First-principles data

| compound | space group | method | remark | G_H [GPa] | Hill-averaged Young's modulus [GPa] | C11 [GPa] | C12 [GPa] | C44 [GPa] | Hill-averaged Poisson ratio |
|---|---|---|---|---|---|---|---|---|---|
| L12 Pt3Fe | Pm-3m, cubic | EAM (force field) | not the ground state | 78.44 | 214.9 | 346.5 | 239.5 | 101.4 | 0.370 |